Compound	Case	Theory	O effective coordination number	Average first-shell bond length of O [Å]
Hf0.5Zr0.5O2 with the monoclinic P21/c structure, Ba acceptors on 3.12% of the cation sublattice, O-site vacancies (1.56%) providing charge compensation	clamped to the polar phase's (001) plane at +3% biaxial strain, in its own lowest orientation, one quasi-random Zr16Hf15BaO63 cell	r²SCAN+rVV10	3.3	2.138